Relaxed structures from a DFT study of these cases:
- a Ga vacancy with added H near the interface of amorphous HfO2 on amorphous InGaZnO4
- a Ga vacancy near the interface of amorphous HfO2 on amorphous InGaZnO4

They can include metastable forms and reference structures, such as a clean host or a free molecule. Learned potentials proposed many of the starting structures, and made any amorphous part.

A periodic cell (Ga19Hf40In20O160Zn20, charge -2, net moment 1 μB), relaxed in r2SCAN:
259
Lattice="11 0 0 0 11 0 0 0 26.3517" pbc="T T T"
O 7.817 1.024 0.048
O 5.988 8.358 0.108
In 1.679 9.281 0.254
O 5.134 0.059 0.416
O 4.33 5.664 0.427
O 3.391 8.229 0.647
Ga 0.799 4.321 0.718
O 10.267 5.536 0.821
In 9.466 2.148 0.905
Zn 5.173 1.993 1.004
O 0.159 7.908 1.119
O 7.528 9.772 1.527
Zn 6.887 7.45 1.612
O 7.096 5.394 1.709
In 4.814 9.549 1.796
In 9.614 9.553 1.844
O 0.672 10.272 1.814
In 1.789 1.048 1.874
O 0.658 2.838 1.972
O 1.76 5.369 1.975
Zn 7.218 0.598 2.081
O 3.581 2.152 2.159
Ga 8.926 5.491 2.201
In 3.585 6.566 2.196
O 6.579 2.421 2.318
O 8.71 7.431 2.255
Ga 0.607 6.784 2.516
O 9.213 0.808 2.604
O 9.153 3.65 2.639
O 3.147 10.47 2.695
O 5.274 7.737 2.792
Zn 2.924 3.76 2.913
Zn 6.131 4.178 2.983
O 1.952 7.846 3.107
O 5.751 10.869 3.365
O 4.434 4.899 3.477
Ga 1.626 9.648 3.539
O 10.376 5.922 3.611
Zn 4.119 0.921 3.705
In 0.026 3.844 3.806
Zn 8.126 2.434 3.884
O 10.216 9.26 3.879
O 1.163 0.611 4.033
O 1.927 3.969 4.549
O 7.528 6.007 4.543
In 9.011 7.608 4.509
In 10.138 0.308 4.592
In 5.649 7.197 4.789
Ga 6.738 10.39 4.817
O 7.179 8.661 4.932
O 6.673 3.281 4.968
O 3.535 6.81 4.971
O 10.098 2.541 5.11
O 8.084 0.686 5.163
O 2.251 9.562 5.302
O 3.65 1.754 5.367
In 3.469 4.833 5.63
Ga 7.124 4.807 5.885
Zn 5.349 2.146 6.05
In 1.933 0.584 6.086
Ga 2.869 8.06 6.112
O 5.872 0.113 6.276
O 5.5 5.575 6.355
O 9.782 7.526 6.447
O 10.905 10.726 6.478
O 4.683 8.468 6.657
Ga 10.603 2.996 6.849
O 0.051 4.753 6.921
Ga 7.719 1.008 7.032
Zn 0.132 8.789 7.145
O 8.237 4.855 7.337
Ga 9.719 5.992 7.411
O 1.685 7.511 7.363
Ga 4.773 10.151 7.412
O 0.973 1.941 7.577
O 9.164 2.184 7.734
O 6.442 2.263 7.653
O 3.052 4.59 7.652
Zn 5.52 7.027 7.717
O 3.062 10.728 7.691
O 8.411 10.619 7.977
Zn 1.454 5.728 8.172
In 10.316 0.404 8.562
O 7.197 7.349 8.598
In 7.771 3.474 8.914
O 0.463 9.684 8.89
Zn 2.108 2.371 9.044
O 5.651 10.42 8.969
O 10.491 6.24 9.058
Ga 4.168 4.631 9.219
In 7.448 9.279 9.242
Ga 2.2 10.035 9.233
O 4.496 6.544 9.26
Zn 5.527 1.392 9.405
O 3.994 2.741 9.506
O 6.06 4.536 9.94
O 3.433 8.933 10.022
O 2.201 0.581 10.211
O 2.53 5.405 10.176
O 7.169 1.98 10.3
O 10.068 1.358 10.451
In 6.365 6.615 10.466
Ga 9.638 5.806 10.586
O 8.799 4.119 10.659
Ga 3.187 7.179 10.688
O 8.845 9.726 10.693
O 1.476 2.893 10.874
O 6.256 8.707 11.043
Ga 4.769 9.834 11.066
O 5.108 0.619 11.246
In 8.333 0.628 11.39
Zn 0.676 0.953 11.428
O 8.284 6.709 11.412
In 3.466 1.782 11.488
Ga 1.702 4.555 11.576
Zn 6.963 3.372 11.681
O 10.914 5.225 11.796
O 1.734 7.418 11.797
O 4.633 6.651 11.92
In 9.915 3.317 12.385
O 3.561 3.658 12.485
In 8.507 8.655 12.471
O 0.462 10.351 12.492
O 4.056 9.424 12.743
Ga 4.572 5.108 12.837
O 8.217 2.197 12.912
Ga 1.111 8.709 12.897
O 6.301 4.471 13.123
O 10.383 7.861 13.221
O 7.924 10.601 13.204
O 0.349 2.074 13.262
Zn 5.404 8.19 13.296
O 2.927 1.152 13.452
O 1.546 4.632 13.491
Zn 7.699 5.89 13.599
O 7.175 7.684 13.72
Hf 0.153 6.12 13.816
O 9.38 4.866 13.883
Zn 0.118 0.225 14.123
Hf 2.144 2.817 14.201
Zn 3.368 10.386 14.25
O 1.842 7.152 14.495
Hf 7.891 0.944 14.702
O 4.369 5.494 14.653
O 1.632 9.279 14.745
O 6.199 2.235 15.121
O 4.712 8.26 15.168
O 9.597 0.184 15.379
Hf 5.672 4.132 15.374
O 7.278 5.294 15.636
O 9.074 2.594 15.688
O 3.673 2.923 15.7
O 0.984 2.818 15.821
O 10.578 6.002 15.765
Hf 3.357 6.882 15.8
O 1.099 0.332 15.858
O 6.623 10.836 15.906
Hf 9.171 4.528 16.049
O 4.039 10.655 16.084
O 2.19 5.302 16.39
Hf 4.934 1.322 16.498
Hf 5.704 9.179 16.646
Hf 10.578 1.502 16.725
Hf 1.01 9.624 16.874
O 7.309 8 17.018
O 2.182 7.845 17.231
O 10.593 8.101 17.242
Hf 2.107 3.47 17.401
O 5.525 4.247 17.351
O 10.854 4.192 17.509
Hf 0.65 6.297 17.487
O 4.719 7.291 17.595
O 8.322 4.764 17.883
O 10.458 10.613 17.888
Hf 6.677 6.091 18.036
O 5.998 1.44 18.148
O 3.591 2.249 18.204
Hf 8.887 8.681 18.205
O 9.345 1.984 18.319
O 2.279 10.228 18.273
O 1.096 1.931 18.414
O 5.132 9.77 18.595
O 7.919 10.371 18.667
O 2.085 5.068 18.801
Hf 3.425 8.494 19.003
Hf 5.278 3.227 19.206
Hf 9.794 3.813 19.248
O 7.989 7.143 19.232
O 10.545 6.021 19.285
Hf 9.537 0.453 19.62
Hf 2.543 0.843 19.585
O 5.721 5.36 19.633
Hf 6.251 0.135 19.808
O 1.566 7.768 19.762
O 9.879 8.758 20.029
O 6.857 2.596 20.236
O 4.548 1.251 20.363
O 8.558 4.785 20.465
Hf 1.287 5.739 20.479
O 0.403 0.157 20.557
O 4.195 7.598 20.633
O 2.932 9.942 20.59
O 0.346 3.985 20.738
O 9.608 2.224 20.783
O 4.14 3.804 20.783
Hf 9.185 6.677 20.88
O 8.025 0.163 20.994
Hf 0.672 9.127 21.069
O 2.218 1.962 21.304
Hf 4.608 5.715 21.549
O 5.93 9.845 21.489
Hf 7.588 3.582 21.806
O 0.055 6.969 21.814
Hf 0.324 2.192 21.852
O 7.883 7.78 21.912
O 2.503 5.94 22.035
O 6.431 5.204 22.241
Hf 4.094 9.197 22.241
Hf 4.087 2.313 22.298
Hf 7.847 9.743 22.438
O 1.992 8.686 22.597
O 10.025 9.529 22.575
O 3.97 0.203 22.818
O 8.831 5.457 22.834
O 6.119 2.444 22.883
O 5.008 7.351 23.08
O 4.076 4.264 23.194
O 8.686 2.806 23.343
O 0.558 0.765 23.435
O 0.356 3.353 23.508
Hf 1.456 6.965 23.485
Hf 7.171 6.669 23.558
O 8.457 0.042 24.041
O 7.164 8.714 24.134
O 3.201 2.1 24.273
Hf 9.618 4.383 24.397
Hf 10.348 10.389 24.396
O 6.061 0.277 24.526
O 3.895 9.237 24.489
Hf 7.227 1.979 24.597
O 0.019 5.992 24.593
O 2.876 6.314 24.724
Hf 4.058 0.215 24.849
O 5.82 5.789 24.875
O 0.55 8.594 24.896
Hf 1.137 2.034 24.98
Hf 3.919 4.314 25.155
O 8.431 6.325 25.211
Hf 4.522 7.387 25.303
O 5.487 3.027 25.718
O 8.145 3.6 25.653
Hf 7.193 10.002 25.788
O 10.731 0.777 25.907
O 10.68 3.29 25.916
Hf 10.081 7.24 25.879
O 9.235 9.218 25.924
O 2.18 3.665 25.997
O 2.314 0.355 26.076
Zn 6.707 4.769 26.289

A periodic cell (Ga19Hf40In20O160Zn20, charge -2, net moment 1 μB), relaxed in r2SCAN:
259
Lattice="11 0 0 0 11 0 0 0 26.3517" pbc="T T T"
O 7.852 1.041 0.063
O 6.008 8.374 0.129
In 1.693 9.291 0.255
O 5.162 0.077 0.447
O 4.346 5.672 0.446
Ga 0.817 4.33 0.709
O 3.404 8.241 0.668
In 9.518 2.127 0.909
O 10.304 5.555 0.852
Zn 5.197 2.012 1.005
O 0.167 7.927 1.144
O 7.572 9.778 1.542
Zn 6.906 7.445 1.611
O 7.12 5.392 1.704
In 4.837 9.553 1.803
In 1.832 1.048 1.865
In 9.646 9.547 1.865
O 0.707 10.278 1.851
O 0.683 2.828 1.962
O 1.778 5.364 1.991
Zn 7.241 0.606 2.07
O 3.603 2.174 2.173
Ga 8.945 5.493 2.211
In 3.596 6.578 2.193
O 8.721 7.428 2.288
O 6.579 2.418 2.351
Ga 0.619 6.781 2.524
O 9.174 3.651 2.632
O 9.23 0.839 2.654
O 3.183 10.49 2.725
O 5.29 7.737 2.804
Zn 2.927 3.78 2.917
Zn 6.152 4.187 2.978
O 1.966 7.841 3.133
O 5.795 10.863 3.376
O 4.456 4.902 3.497
O 10.398 5.918 3.632
Ga 1.67 9.651 3.552
Zn 4.189 0.952 3.693
In 0.044 3.827 3.774
Zn 8.153 2.415 3.875
O 10.221 9.271 3.914
O 1.178 0.619 4.074
O 7.545 5.989 4.543
In 9.027 7.596 4.518
In 10.174 0.3 4.636
O 1.925 3.98 4.568
In 5.663 7.181 4.791
Ga 6.782 10.375 4.822
O 6.719 3.256 4.987
O 3.546 6.802 5.014
O 7.194 8.641 4.968
O 10.131 2.586 5.146
O 8.142 0.648 5.214
O 2.303 9.574 5.317
O 3.698 1.789 5.358
In 3.518 4.802 5.612
Ga 7.154 4.791 5.888
In 2.011 0.612 6.075
Zn 5.398 2.142 6.059
Ga 2.895 8.068 6.138
O 5.906 0.109 6.274
O 5.524 5.558 6.35
O 9.799 7.521 6.454
O 0.002 10.643 6.548
O 4.699 8.47 6.681
Ga 10.599 3.071 6.879
Ga 7.724 0.969 7.076
O 0.023 4.802 7.245
Zn 0.161 8.745 7.175
O 8.238 4.842 7.355
O 1.716 7.544 7.426
Ga 4.84 10.141 7.442
O 0.985 1.957 7.527
Ga 9.634 6.067 7.535
O 3.088 4.545 7.632
O 6.45 2.234 7.69
O 9.161 2.19 7.706
Zn 5.5 6.994 7.714
O 3.121 10.759 7.714
O 8.494 10.595 8.015
Zn 1.547 5.725 8.182
In 10.407 0.469 8.456
O 7.142 7.316 8.647
In 7.77 3.452 8.942
O 5.787 10.425 8.944
Zn 2.067 2.473 9.033
O 0.529 9.691 9.116
Ga 4.162 4.622 9.217
O 4.41 6.557 9.234
O 10.151 6.632 9.17
In 7.544 9.225 9.235
Ga 2.338 10.155 9.297
Zn 5.552 1.38 9.421
O 3.969 2.746 9.529
O 6.017 4.542 9.901
O 3.559 9.018 10.045
O 2.407 5.464 10.126
O 2.148 0.69 10.242
O 10.076 1.276 10.31
O 7.223 1.916 10.321
In 6.208 6.629 10.493
Ga 9.458 5.866 10.629
Ga 2.979 7.277 10.574
O 1.243 3.031 10.709
O 8.805 4.113 10.654
O 9.102 9.363 10.713
Ga 0.044 9.081 10.931
O 6.358 8.777 11.066
O 5.089 0.649 11.227
O 1.286 7.772 11.162
Ga 4.828 9.854 11.211
In 8.513 0.589 11.401
Zn 0.628 1.167 11.528
In 3.458 1.811 11.497
Ga 1.555 4.603 11.542
O 8.042 6.589 11.555
Zn 6.91 3.253 11.719
O 10.813 5.449 11.808
O 4.386 6.718 11.89
O 0.137 10.41 12.189
O 3.383 3.727 12.366
In 9.838 3.479 12.48
In 8.135 8.58 12.531
Ga 4.455 5.123 12.774
O 4.071 9.526 12.849
O 8.225 2.176 12.895
O 6.157 4.42 13.042
O 7.835 10.604 13.095
O 0.316 2.254 13.166
O 2.831 1.234 13.416
O 10.04 8.069 13.362
O 1.424 4.743 13.452
Zn 5.136 8.124 13.467
Zn 7.555 5.837 13.608
Hf 0.062 6.385 13.769
O 6.886 7.593 13.815
O 9.296 4.945 13.894
Zn 10.742 9.905 13.987
Hf 1.993 2.9 14.156
O 1.793 7.241 14.273
Zn 3.104 10.457 14.261
O 4.311 5.501 14.587
Hf 7.891 0.935 14.679
O 1.427 9.522 14.954
O 6.185 2.243 15.112
O 9.656 0.079 15.21
O 4.598 8.2 15.345
Hf 5.582 4.13 15.381
O 9.05 2.535 15.629
O 7.241 5.213 15.599
Hf 3.12 6.861 15.598
O 3.631 2.935 15.691
O 10.553 6.035 15.725
O 0.908 2.796 15.811
O 6.67 10.818 15.887
Hf 9.167 4.506 16.019
O 4.069 10.664 16.033
O 1.234 0.346 16.066
O 2.117 5.268 16.327
Hf 4.904 1.332 16.486
Hf 10.558 1.382 16.594
Hf 5.7 9.185 16.692
O 7.346 8.028 17.001
Hf 1.046 9.595 17.007
O 2.212 7.787 17.221
O 10.595 8.073 17.285
Hf 2.078 3.439 17.386
O 5.478 4.284 17.363
O 10.857 4.232 17.486
Hf 0.617 6.268 17.479
O 4.877 7.353 17.824
O 8.335 4.764 17.851
O 10.418 10.578 17.873
O 5.999 1.46 18.132
Hf 6.63 6.13 18.072
O 9.397 1.98 18.249
O 3.594 2.247 18.196
Hf 8.886 8.684 18.217
O 2.361 10.2 18.346
O 1.111 1.937 18.456
O 5.144 9.839 18.615
O 7.926 10.386 18.687
O 2.094 5.05 18.772
Hf 3.505 8.467 19.041
Hf 5.266 3.227 19.198
Hf 9.799 3.814 19.206
O 7.987 7.149 19.247
O 10.562 6.013 19.301
Hf 9.556 0.476 19.593
Hf 2.559 0.848 19.6
O 5.749 5.329 19.683
Hf 6.279 0.185 19.817
O 1.613 7.763 19.774
O 9.908 8.732 20.046
O 6.853 2.558 20.232
O 4.548 1.269 20.373
O 8.573 4.78 20.456
Hf 1.317 5.725 20.463
O 0.407 0.151 20.557
O 9.615 2.24 20.739
O 0.362 3.982 20.737
O 4.234 7.602 20.7
O 2.948 9.94 20.654
O 4.139 3.803 20.795
Hf 9.208 6.68 20.88
O 8.069 0.174 21.006
Hf 0.711 9.117 21.077
O 2.226 1.953 21.338
O 5.956 9.874 21.507
Hf 4.638 5.701 21.574
Hf 0.324 2.199 21.836
Hf 7.604 3.57 21.777
O 0.088 6.959 21.817
O 7.897 7.784 21.918
O 2.525 5.92 22.035
Hf 4.099 2.315 22.307
O 6.462 5.193 22.27
Hf 4.121 9.212 22.263
Hf 7.871 9.748 22.431
O 2.014 8.675 22.63
O 10.051 9.52 22.596
O 4.003 0.22 22.844
O 8.867 5.482 22.834
O 6.145 2.437 22.89
O 5.044 7.359 23.12
O 4.109 4.263 23.21
O 8.731 2.798 23.296
O 0.569 0.774 23.444
O 0.384 3.358 23.505
Hf 1.483 6.946 23.474
Hf 7.197 6.679 23.567
O 8.484 0.06 24.05
O 7.202 8.726 24.148
O 3.219 2.107 24.295
Hf 9.651 4.382 24.362
Hf 10.374 10.388 24.396
O 3.92 9.253 24.517
O 6.092 0.282 24.553
Hf 7.278 1.969 24.571
O 0.05 5.987 24.611
O 2.905 6.316 24.733
Hf 4.091 0.229 24.868
O 5.846 5.799 24.898
O 0.571 8.596 24.913
Hf 1.159 2.044 24.974
Hf 3.947 4.321 25.169
O 8.457 6.344 25.224
Hf 4.545 7.393 25.308
O 8.165 3.608 25.596
O 5.51 3.039 25.733
Hf 7.23 10.005 25.797
O 10.771 0.778 25.928
O 10.695 3.301 25.916
Hf 10.109 7.243 25.882
O 9.264 9.228 25.937
O 2.201 3.674 26.005
O 2.344 0.358 26.101
Zn 6.746 4.76 26.279

A periodic cell (Ga19Hf40In20O160Zn20, charge -3), relaxed in r2SCAN:
259
Lattice="11 0 0 0 11 0 0 0 26.3517" pbc="T T T"
O 7.84 1.043 0.061
O 6.011 8.367 0.112
In 1.69 9.289 0.254
O 5.148 0.072 0.445
O 4.34 5.678 0.436
Ga 0.811 4.326 0.702
O 3.41 8.247 0.66
O 10.289 5.547 0.844
In 9.505 2.126 0.916
Zn 5.194 2.004 1.019
O 0.169 7.918 1.132
O 7.553 9.789 1.538
Zn 6.913 7.452 1.602
O 7.117 5.391 1.714
In 4.84 9.565 1.821
O 0.699 10.277 1.834
In 1.825 1.048 1.89
In 9.636 9.545 1.865
O 0.674 2.835 1.961
O 1.78 5.367 1.97
Zn 7.236 0.601 2.119
O 3.6 2.174 2.192
Ga 8.944 5.501 2.228
In 3.6 6.59 2.192
O 8.722 7.439 2.289
O 6.579 2.419 2.362
Ga 0.627 6.782 2.517
O 9.231 0.826 2.649
O 9.166 3.649 2.646
O 3.175 10.483 2.729
O 5.306 7.744 2.792
Zn 2.931 3.783 2.932
Zn 6.153 4.189 3.009
O 1.972 7.844 3.12
O 5.784 10.868 3.43
O 4.451 4.927 3.493
O 10.404 5.926 3.624
Ga 1.642 9.654 3.561
Zn 4.158 0.94 3.735
In 0.052 3.838 3.778
Zn 8.134 2.451 3.922
O 10.251 9.28 3.9
O 1.185 0.647 4.056
In 9.059 7.622 4.547
In 10.165 0.34 4.623
O 1.933 4.051 4.572
O 7.587 6.015 4.563
In 5.707 7.227 4.788
Ga 6.744 10.419 4.919
O 6.69 3.312 5.006
O 3.597 6.883 5.027
O 7.221 8.689 4.974
O 8.112 0.72 5.228
O 10.122 2.663 5.184
O 2.283 9.583 5.314
O 3.688 1.785 5.393
In 3.545 4.878 5.601
Ga 7.18 4.826 5.928
In 2.001 0.581 6.129
Zn 5.369 2.169 6.132
Ga 2.94 8.135 6.184
O 5.559 5.628 6.347
O 5.899 0.143 6.391
O 9.843 7.547 6.474
O 10.97 10.731 6.472
O 4.726 8.569 6.723
Ga 10.612 3.14 6.92
Ga 7.709 1.047 7.112
Zn 0.166 8.8 7.234
O 0.03 4.856 7.383
O 8.266 4.892 7.395
O 1.755 7.556 7.436
O 0.988 2.009 7.543
O 3.152 4.567 7.611
Ga 9.639 6.146 7.626
Ga 4.788 10.194 7.627
O 6.473 2.34 7.73
O 9.173 2.257 7.749
Zn 5.555 7.088 7.686
O 3.043 10.722 7.798
O 8.496 10.658 8.004
Zn 1.631 5.75 8.18
In 10.41 0.514 8.449
O 7.171 7.402 8.636
O 0.418 9.773 8.945
Zn 2.103 2.364 9.043
In 7.887 3.537 9.048
O 5.865 10.56 9.05
Ga 4.218 4.661 9.198
O 4.481 6.561 9.184
O 10.004 6.765 9.268
In 7.642 9.278 9.265
Zn 5.593 1.52 9.469
Ga 2.192 9.924 9.493
O 3.976 2.814 9.557
O 6.095 4.579 9.892
O 3.828 9.057 9.863
O 2.48 5.521 10.146
O 2.196 0.624 10.25
O 10.059 1.323 10.334
O 7.236 2.057 10.401
In 6.274 6.658 10.472
Ga 3.172 7.337 10.488
O 1.591 8.328 10.695
O 1.374 2.996 10.806
O 9.02 4.134 10.799
Ga 9.541 5.919 10.79
O 9.13 9.501 10.798
O 6.452 8.844 11.075
Ga 4.951 9.986 11.069
O 5.095 0.804 11.295
Ga 10.954 8.899 11.331
In 8.472 0.673 11.417
Zn 0.642 1.113 11.428
In 3.41 1.937 11.481
Ga 1.55 4.66 11.56
O 8.022 6.6 11.611
O 0.117 5.848 11.723
Zn 6.844 3.347 11.844
O 4.529 6.817 11.829
O 0.346 10.392 12.277
O 3.175 3.903 12.54
In 8.154 8.632 12.557
In 9.909 3.422 12.717
O 4.168 9.579 12.725
Ga 4.123 5.42 12.946
O 10.203 7.957 12.853
O 8.175 2.232 12.96
O 5.951 4.506 13.091
O 7.803 10.662 13.11
O 0.236 1.872 13.299
O 2.886 1.277 13.391
Zn 5.197 8.188 13.439
O 0.779 4.358 13.487
O 2.316 6.472 13.465
Zn 7.45 5.877 13.576
O 9.191 5.034 13.838
Hf 0.24 6.471 13.811
O 6.934 7.695 13.912
Zn 10.98 10.907 14.007
Zn 3.557 10.629 14.145
Hf 1.95 2.838 14.174
Hf 7.809 0.975 14.693
O 4.42 5.714 14.749
O 6.163 2.286 15.115
O 1.151 7.999 15.125
O 9.463 0.083 15.324
O 4.434 8.348 15.301
Hf 5.539 4.189 15.354
Hf 2.927 6.986 15.413
O 9.116 2.556 15.609
O 3.615 3.002 15.661
O 7.194 5.273 15.668
O 10.477 6.007 15.71
O 0.985 10.912 15.658
O 1.004 2.538 15.867
O 6.529 10.85 15.878
Hf 9.112 4.528 15.975
O 3.919 10.807 16
O 2.05 5.269 16.167
Hf 4.92 1.371 16.502
Hf 10.547 1.292 16.627
Hf 5.677 9.144 16.686
Hf 0.993 9.379 16.877
O 7.349 8.054 16.955
O 2.294 7.689 17.332
Hf 2.093 3.424 17.356
O 5.464 4.25 17.368
O 10.89 4.167 17.438
Hf 0.61 6.208 17.414
O 10.556 7.983 17.37
O 4.961 7.385 17.83
O 8.354 4.706 17.854
O 10.443 10.5 17.857
Hf 6.612 6.091 18.026
O 6.029 1.475 18.142
O 9.402 1.914 18.231
O 3.601 2.235 18.17
Hf 8.855 8.66 18.213
O 2.264 10.142 18.255
O 1.131 1.865 18.405
O 5.092 9.887 18.553
O 2.099 5.041 18.703
O 7.911 10.373 18.676
Hf 3.47 8.456 19.005
Hf 5.267 3.221 19.199
Hf 9.806 3.778 19.168
O 7.98 7.106 19.212
O 10.567 5.956 19.277
Hf 2.549 0.781 19.54
Hf 9.563 0.418 19.59
O 5.752 5.305 19.668
Hf 6.275 0.188 19.806
O 1.601 7.739 19.803
O 9.871 8.718 20.058
O 6.847 2.544 20.248
O 4.545 1.255 20.353
Hf 1.32 5.699 20.421
O 0.412 0.109 20.543
O 8.598 4.737 20.453
O 2.952 9.917 20.599
O 9.642 2.195 20.705
O 0.392 3.94 20.698
O 4.218 7.576 20.674
O 4.112 3.797 20.78
Hf 9.201 6.647 20.854
O 8.068 0.156 20.998
Hf 0.691 9.084 21.061
O 2.227 1.902 21.293
O 5.951 9.85 21.48
Hf 4.625 5.692 21.556
Hf 0.337 2.171 21.811
Hf 7.591 3.57 21.781
O 0.073 6.918 21.798
O 7.892 7.756 21.902
O 2.509 5.897 22.015
Hf 4.117 9.189 22.235
Hf 4.082 2.294 22.283
O 6.448 5.187 22.258
Hf 7.872 9.722 22.418
O 2.007 8.657 22.607
O 10.037 9.496 22.597
O 3.997 0.196 22.823
O 8.848 5.457 22.827
O 6.126 2.428 22.889
O 5.034 7.35 23.102
O 4.096 4.248 23.199
O 8.717 2.781 23.288
O 0.564 0.753 23.435
O 0.369 3.336 23.486
Hf 1.475 6.925 23.451
Hf 7.187 6.67 23.56
O 8.47 0.044 24.043
O 7.191 8.719 24.132
O 3.202 2.086 24.267
Hf 9.644 4.366 24.352
Hf 10.363 10.377 24.393
O 3.909 9.24 24.501
O 6.077 0.277 24.552
Hf 7.263 1.964 24.569
O 0.041 5.974 24.598
O 2.899 6.31 24.716
Hf 4.077 0.216 24.854
O 5.836 5.79 24.888
O 0.564 8.589 24.906
Hf 1.148 2.029 24.967
Hf 3.94 4.317 25.157
O 8.45 6.347 25.212
Hf 4.537 7.391 25.305
O 8.146 3.613 25.58
O 5.493 3.034 25.738
Hf 7.221 10.005 25.793
O 10.753 0.771 25.915
O 10.684 3.292 25.911
Hf 10.106 7.234 25.876
O 9.253 9.219 25.938
O 2.191 3.667 25.986
O 2.335 0.359 26.093
Zn 6.733 4.761 26.288
